Calculated properties

At the HSE level, the (001) surface of MgS2 (Pa-3) (12.1 Å film) shows a CBM depth below vacuum of 2.63 eV.